{"compound": "gas-phase silylation WH2Cp2 + SiH2Cl2 → WH(SiHCl2)Cp2 + H2", "method": "transition-state theory with Eckart tunneling on PBE0-D3(BJ)//ωB97X-D3(BJ)", "remark": "not checked against measurements", "log10 of the high-pressure-limit rate constant (cm³ molecule⁻¹ s⁻¹) at 100 °C": -31.7, "log10 of the high-pressure-limit rate constant (cm³ molecule⁻¹ s⁻¹) at 200 °C": -28.3, "log10 of the high-pressure-limit rate constant (cm³ molecule⁻¹ s⁻¹) at 300 °C": -26.0, "log10 of the high-pressure-limit rate constant (cm³ molecule⁻¹ s⁻¹) at 400 °C": -24.4}
{"compound": "gas-phase reaction WCl5 + cyclo[NHSiH2NHSiH2] → W(NHSiH2NHSiH2Cl)Cl4", "system": "second reactant: a molecular model of a silazane ring of two Si; surface modeled: silicon nitride", "method": "transition-state theory with Eckart tunneling on PW6B95-D3(BJ)//ωB97X-D3(BJ)", "remark": "not checked against measurements; a structure keeps a stray imaginary mode; overstated, as the saddle lies below the reactants; strong spin-orbit coupling is left out", "log10 of the high-pressure-limit rate constant (cm³ molecule⁻¹ s⁻¹) at 100 °C": -9.6, "log10 of the high-pressure-limit rate constant (cm³ molecule⁻¹ s⁻¹) at 200 °C": -9.6, "log10 of the high-pressure-limit rate constant (cm³ molecule⁻¹ s⁻¹) at 300 °C": -10.0, "log10 of the high-pressure-limit rate constant (cm³ molecule⁻¹ s⁻¹) at 400 °C": -10.7}
{"compound": "gas-phase insertion Si(CH3)3(N(CH3)2) + SiF2 → CH3N(CH3)Si(CH3)2SiF2CH3", "method": "transition-state theory with Eckart tunneling on PW6B95-D3(BJ)//ωB97X-D3(BJ)", "remark": "the same calculation in ωB97M-V missed its lab check on rates; may be far slower at low pressure", "log10 of the high-pressure-limit rate constant (cm³ molecule⁻¹ s⁻¹) at 100 °C": -31.1, "log10 of the high-pressure-limit rate constant (cm³ molecule⁻¹ s⁻¹) at 200 °C": -27.9, "log10 of the high-pressure-limit rate constant (cm³ molecule⁻¹ s⁻¹) at 300 °C": -25.8, "log10 of the high-pressure-limit rate constant (cm³ molecule⁻¹ s⁻¹) at 400 °C": -24.3}
{"compound": "the gas-phase oxidative addition RhCl(PF3) + SiH4 → RhH(SiH3)Cl(PF3)", "method": "transition-state theory with Eckart tunneling on PW6B95-D3(BJ)//ωB97X-D3(BJ)", "remark": "the same calculation in ωB97M-V missed its lab check on rates; needs a change of spin, so may be far slower; may be far slower at low pressure; a path in another spin may be far faster", "decadic logarithm of the infinite-pressure rate coefficient in cm³ s⁻¹ molecule⁻¹ for the triplet route at 100 °C": -19.7, "decadic logarithm of the infinite-pressure rate coefficient in cm³ s⁻¹ molecule⁻¹ for the triplet route at 200 °C": -18.1, "decadic logarithm of the infinite-pressure rate coefficient in cm³ s⁻¹ molecule⁻¹ for the triplet route at 300 °C": -17.1, "decadic logarithm of the infinite-pressure rate coefficient in cm³ s⁻¹ molecule⁻¹ for the triplet route at 400 °C": -16.3}
{"compound": "gas-phase reaction WF6 + SiH(OSiH3)3 → W(Si(OSiH3)3)F5 + HF", "system": "second reactant: a molecular model of a hydride; surface modeled: silica", "method": "transition-state theory with Eckart tunneling on PBE0-D3(BJ)//ωB97X-D3(BJ)", "remark": "not checked against measurements", "log10 of the high-pressure-limit rate constant (cm³ molecule⁻¹ s⁻¹) at 100 °C": -42.8, "log10 of the high-pressure-limit rate constant (cm³ molecule⁻¹ s⁻¹) at 200 °C": -36.9, "log10 of the high-pressure-limit rate constant (cm³ molecule⁻¹ s⁻¹) at 300 °C": -33.0, "log10 of the high-pressure-limit rate constant (cm³ molecule⁻¹ s⁻¹) at 400 °C": -30.2}
{"compound": "MoOCl₃ + SiH(CH₃)₃ → MoH(O)Cl₂ + SiCl(CH₃)₃ (gas-phase ligand exchange)", "method": "transition-state theory with Eckart tunneling on r2SCAN-D4//ωB97X-D3(BJ)", "remark": "not checked against measurements", "log10 of the high-pressure-limit rate constant (cm³ molecule⁻¹ s⁻¹) at 100 °C": -19.1, "log10 of the high-pressure-limit rate constant (cm³ molecule⁻¹ s⁻¹) at 200 °C": -18.4, "log10 of the high-pressure-limit rate constant (cm³ molecule⁻¹ s⁻¹) at 300 °C": -17.9, "log10 of the high-pressure-limit rate constant (cm³ molecule⁻¹ s⁻¹) at 400 °C": -17.5}
{"compound": "gas-phase protolysis Ir(EtCp)(cod) + N2H4 → Ir(NH2NH)(cod) + EtCpH", "system": "EtCpH: 1-ethylcyclopentadiene, cod: 1,5-cyclooctadiene", "method": "transition-state theory with Eckart tunneling on r2SCAN-D4//ωB97X-D3(BJ)", "remark": "the same calculation in ωB97M-V missed its lab check on rates", "log10 of the high-pressure-limit rate constant (cm³ molecule⁻¹ s⁻¹) at 100 °C": -27.2, "log10 of the high-pressure-limit rate constant (cm³ molecule⁻¹ s⁻¹) at 200 °C": -24.6, "log10 of the high-pressure-limit rate constant (cm³ molecule⁻¹ s⁻¹) at 300 °C": -22.8, "log10 of the high-pressure-limit rate constant (cm³ molecule⁻¹ s⁻¹) at 400 °C": -21.6}
{"compound": "gas-phase protolysis Si(CH3)3(N(CH3)2) + HCOOH → Si(CH3)2(N(CH3)2)(OCHO) + CH4", "method": "transition-state theory with Eckart tunneling on ωB97M-V//ωB97X-D3(BJ)", "remark": "this method missed its lab check on rates", "log10 of the high-pressure-limit rate constant (cm³ molecule⁻¹ s⁻¹) at 100 °C": -36.9, "log10 of the high-pressure-limit rate constant (cm³ molecule⁻¹ s⁻¹) at 200 °C": -32.5, "log10 of the high-pressure-limit rate constant (cm³ molecule⁻¹ s⁻¹) at 300 °C": -29.6, "log10 of the high-pressure-limit rate constant (cm³ molecule⁻¹ s⁻¹) at 400 °C": -27.4}
{"compound": "gas-phase reaction MoO2Br2 + SiCl(OSiH3)3 → MoO2BrCl + SiBr(OSiH3)3", "system": "second reactant: a molecular model of a chloride; surface modeled: silica", "method": "transition-state theory with Eckart tunneling on PW6B95-D3(BJ)//ωB97X-D3(BJ)", "remark": "not checked against measurements", "log10 of the high-pressure-limit rate constant (cm³ molecule⁻¹ s⁻¹) at 100 °C": -32.0, "log10 of the high-pressure-limit rate constant (cm³ molecule⁻¹ s⁻¹) at 200 °C": -28.9, "log10 of the high-pressure-limit rate constant (cm³ molecule⁻¹ s⁻¹) at 300 °C": -26.9, "log10 of the high-pressure-limit rate constant (cm³ molecule⁻¹ s⁻¹) at 400 °C": -25.4}
{"compound": "gas-phase ligand exchange Ir(MeCp)(cod) + AlH3 → IrH(cod) + AlH2(MeCp)", "system": "cod: 1,5-cyclooctadiene", "method": "transition-state theory with Eckart tunneling on PBE0-D3(BJ)//ωB97X-D3(BJ)", "remark": "not checked against measurements; in ωB97M-V at 300 °C it's limited by the products' separation, so only an upper bound; one step's saddle wasn't found in DFT", "log10 of the high-pressure-limit rate constant (cm³ molecule⁻¹ s⁻¹) at 100 °C": -26.0, "log10 of the high-pressure-limit rate constant (cm³ molecule⁻¹ s⁻¹) at 200 °C": -21.8, "log10 of the high-pressure-limit rate constant (cm³ molecule⁻¹ s⁻¹) at 300 °C": -19.1, "log10 of the high-pressure-limit rate constant (cm³ molecule⁻¹ s⁻¹) at 400 °C": -17.2}
{"compound": "the gas-phase abstraction Cu(dmap)2 + H → Cu(CH3N(CH2)CH2CH(CH3)O)(dmap) + H2", "system": "dmap: 1-dimethylamino-2-propoxide", "method": "transition-state theory with Eckart tunneling on PW6B95-D3(BJ)//ωB97X-D3(BJ)", "remark": "not checked against measurements; spin-contaminated", "log10 of the high-pressure-limit rate constant (cm³ molecule⁻¹ s⁻¹) at 100 °C": -13.2, "log10 of the high-pressure-limit rate constant (cm³ molecule⁻¹ s⁻¹) at 200 °C": -12.7, "log10 of the high-pressure-limit rate constant (cm³ molecule⁻¹ s⁻¹) at 300 °C": -12.4, "log10 of the high-pressure-limit rate constant (cm³ molecule⁻¹ s⁻¹) at 400 °C": -12.2}
{"compound": "gas-phase protolytic ligand exchange between WCl₅ and (CH₃)₃CNH₂ forming W((CH₃)₃CNH)Cl₄ and HCl", "method": "transition-state theory with Eckart tunneling on PBE0-D3(BJ)//ωB97X-D3(BJ)", "remark": "the same calculation in ωB97M-V missed its lab check on rates; strong spin-orbit coupling is left out", "log10 of the high-pressure-limit rate constant (cm³ molecule⁻¹ s⁻¹) at 100 °C": -16.3, "log10 of the high-pressure-limit rate constant (cm³ molecule⁻¹ s⁻¹) at 200 °C": -16.1, "log10 of the high-pressure-limit rate constant (cm³ molecule⁻¹ s⁻¹) at 300 °C": -15.9, "log10 of the high-pressure-limit rate constant (cm³ molecule⁻¹ s⁻¹) at 400 °C": -15.7}